Calculated properties

When MgY4ScOs2 intermetallic in R-3m is calculated with GGA-PBE, the E_form is -0.1 eV atom⁻¹.

When Ga3AlSe6 in R3 is calculated with GGA-PBEsol, the E_form is -0.5 eV atom⁻¹.

When TlAlPAs in Pmm2 is calculated with GGA-PBEsol, the E_form is -0.1 eV atom⁻¹.

We ran rev-vdW-DF2 on NiPS3 in C2/m and found that its E_form is -0.4 eV atom⁻¹.

We ran r²SCAN on Pt2Fe3 intermetallic in Immm (remark: doubtful: it includes the strain energy of another functional's geometry) and found that its E_form is -0.3 eV atom⁻¹.

We ran GGA-PBE on SrH2 in Fm-3m and found that its E_form is -0.5 eV atom⁻¹. In experiments on SrH2 (Pnma), the formation enthalpy is -180.5 kJ/mol (298 K).

We ran GGA-PBE on strontium zirconium tin oxide (Sr2ZrSnO6) in I4/m and found that its E_form is -2.8 eV atom⁻¹.

We ran GGA-PBE on BaSrHfZrO6 in P4/nmm (remark: doubtful: it includes the strain energy of another functional's geometry) and found that its E_form is -3.3 eV atom⁻¹.

When magnesium beryllium selenide (MgBeSe2) in P63mc is calculated with GGA-PBEsol (remark: doubtful: it includes the strain energy of another functional's geometry), the E_form is -0.9 eV atom⁻¹.

When GaAlAsSb in R3m is calculated with GGA-PBE, the E_form is -0.3 eV atom⁻¹.

When WVSe3Te in P3m1 is calculated with rev-vdW-DF2, the E_form is -0.5 eV atom⁻¹.

We ran MACE-MPA-0 (machine-learned potential) on Ga4AlN5 in I-4 and found that its E_form is -0.7 eV atom⁻¹.